We ran DFT-LDA on tetragonal Hf3Ni4V in P4/mmm and found that its electronic DOS in a window of about ±0.2 eV centered on the Fermi energy is 1.098 states/eV per atom, its largest atomic spin magnetic moment is 0.000 μB and its spin polarization ratio near the Fermi energy is 4.95 %.